Simulation summary

Compound & Space group & Functional & Remark & Alloy formation enthalpy from the Cmmm parent compounds Rh₃Ni₅ and Rh₃Cu₅ [meV per atom] \\
\hline
orthorhombic Rh₃Cu₃Ni₂ & No. 38 & rMS-RPBEl & doubtful: it includes the strain energy of another functional's geometry & 29.59 \\